Simulation summary

Task: estimate the ωB97M-V//ωB97X-D3(BJ) result for the breakup of the free negative ion RuH$_{2}$(PF$_{3}$)$_{4}$⁻ into RuH(PF$_{3}$)$_{4}$⁻ and H fragments (remark: not checked against measurements).
Answer: reaction energy for dissociation at 0 K 0.48 eV

Q: What does ωB97M-V//ωB97X-D3(BJ) give for the fragmentation of gaseous C$_{2}$H$_{5}$F⁺ to C$_{2}$H$_{5}$⁺ and a neutral F atom (parent molecule: fluoroethane) (remark: not checked against measurements)?
A: The reaction energy for dissociation at 0 K is 1.50 eV.

Q: What does ωB97M-V//ωB97X-D3(BJ) give for the gas-phase dissociation HfCl(OEt)⁺ → HfCl + OEt⁺ (rearranged) (remark: not checked against measurements)?
A: The reaction energy for dissociation at 0 K is 4.70 eV.

Task: estimate the ωB97M-V//ωB97X-D3(BJ) result for WBr$_{2}$⁺ → Br⁺ + WBr in the gas phase (remark: not checked against measurements).
Answer: reaction energy for dissociation at 0 K 7.62 eV

Task: estimate the ωB97M-V//ωB97X-D3(BJ) result for the gas-phase dissociation Ru(iPrCp)⁺ → Ru⁺ + iPrCp (remark: not checked against measurements; an atom's spin-orbit lowering may be too small).
Answer: reaction energy for dissociation at 0 K 4.69 eV

Task: estimate the ωB97M-V//ωB97X-D3(BJ) result for the gas-phase dissociation GeCl2(NMe2)⁻ → GeCl(NMe2)⁻ + Cl (remark: not checked against measurements).
Answer: reaction energy for dissociation at 0 K 4.49 eV

Task: estimate the ωB97M-V//ωB97X-D3(BJ) result for the gas-phase dissociation SnMe3(NEt2)⁺ → SnMe2(NEt2) + CH3⁺ (remark: not checked against measurements).
Answer: reaction energy for dissociation at 0 K 5.71 eV

Q: What does ωB97M-V//ωB97X-D3(BJ) give for the gas-phase dissociation Mo(CO)5(PMe3)⁺ → Mo(CO)4(PMe3)⁺ + CO (remark: not checked against measurements; far from the other functionals)?
A: The reaction energy for dissociation at 0 K is 1.47 eV.

Q: What does ωB97M-V//ωB97X-D3(BJ) give for the gas-phase dissociation HSCH2CH2SH⁺ → HSCH2CH2S⁺ (rearranged) + H (parent molecule: 1,2-ethanedithiol) (remark: not checked against measurements)?
A: The reaction energy for dissociation at 0 K is 1.79 eV.

Task: estimate the ωB97M-V//ωB97X-D3(BJ) result for the gas-phase dissociation WF5Cl⁺ → WF4Cl⁺ + F (remark: not checked against measurements).
Answer: reaction energy for dissociation at 0 K 1.92 eV

Q: What does ωB97M-V//ωB97X-D3(BJ) give for the gas-phase dissociation TaMeCl⁺ → TaCl + CH3⁺ (remark: not checked against measurements; includes a large, rough spin-orbit shift; a ground state's spin is unsure)?
A: The reaction energy for dissociation at 0 K is 5.64 eV.

Task: estimate the ωB97M-V//ωB97X-D3(BJ) result for the gas-phase dissociation In(tBu)3⁻ → In(tBu)2⁻ + tBu (remark: not checked against measurements).
Answer: reaction energy for dissociation at 0 K 1.36 eV

Q: What does ωB97M-V//ωB97X-D3(BJ) give for gas-phase fragmentation of the RhCl(CO)$_{3}$⁻ anion to RhCl(CO)$_{2}$⁻ and neutral CO (remark: not checked against measurements)?
A: The reaction energy for dissociation at 0 K is 0.56 eV.

Q: What does ωB97M-V//ωB97X-D3(BJ) give for the gas-phase dissociation Zn(tBu)⁺ → Zn + tBu⁺ (remark: not checked against measurements; unsure, as CCSD(T) disagrees)?
A: The reaction energy for dissociation at 0 K is 0.22 eV.

Q: What does ωB97M-V//ωB97X-D3(BJ) give for the reaction TeBr⁺(g) → Te(g) + Br⁺(g) (remark: not checked against measurements)?
A: The reaction energy for dissociation at 0 K is 5.13 eV.

Q: What does ωB97M-V//ωB97X-D3(BJ) give for the gas-phase dissociation AlMe(iBu)⁺ → AlMe + iBu⁺ (rearranged) (remark: not checked against measurements)?
A: The reaction energy for dissociation at 0 K is 2.32 eV.

Task: estimate the ωB97M-V//ωB97X-D3(BJ) result for loss of H⁻ from gaseous CF$_{3}$CH$_{2}$I⁻ to give CF$_{3}$CHI (parent molecule: 1,1,1-trifluoro-2-iodoethane) (remark: not checked against measurements).
Answer: reaction energy for dissociation at 0 K 4.59 eV

Task: estimate the ωB97M-V//ωB97X-D3(BJ) result for the gas-phase dissociation SiH(NHMe)⁻ → SiH⁻ + NHMe (remark: not checked against measurements; more diffuse functions might bind the anion more; the ion is at best metastable).
Answer: reaction energy for dissociation at 0 K 3.10 eV

Q: What does ωB97M-V//ωB97X-D3(BJ) give for gas-phase fragmentation of the Ti(OH)$_{4}$⁻ anion to Ti(OH)$_{3}$⁻ and neutral OH (remark: not checked against measurements)?
A: The reaction energy for dissociation at 0 K is 4.67 eV.

Q: What does ωB97M-V//ωB97X-D3(BJ) give for the gas-phase dissociation WO(NMe2)⁻ → W(NMe2)⁻ + O (remark: not checked against measurements; a ground state's spin is unsure)?
A: The reaction energy for dissociation at 0 K is 7.97 eV.

Task: estimate the ωB97M-V//ωB97X-D3(BJ) result for PH$_{2}$(SiH$_{3}$)⁺ → PH$_{2}$⁺ + SiH$_{3}$ (gas phase) (remark: not checked against measurements).
Answer: reaction energy for dissociation at 0 K 3.74 eV

Task: estimate the ωB97M-V//ωB97X-D3(BJ) result for CHFCl⁺ → Cl⁺ + CHF in the gas phase (remark: not checked against measurements).
Answer: reaction energy for dissociation at 0 K 8.08 eV

Task: estimate the ωB97M-V//ωB97X-D3(BJ) result for the gas-phase dissociation BCl3(NHMe2)⁻ (in loosely held pieces) → BCl2(NHMe2)⁻ (as loosely held pieces) + Cl (remark: not checked against measurements; the ion is at best metastable; a dipole-bound anion wouldn't show in this basis).
Answer: reaction energy for dissociation at 0 K 4.08 eV

Task: estimate the ωB97M-V//ωB97X-D3(BJ) result for loss of F⁻ from gaseous AsF$_{3}$⁻ to give AsF$_{2}$ (remark: not checked against measurements).
Answer: reaction energy for dissociation at 0 K 2.27 eV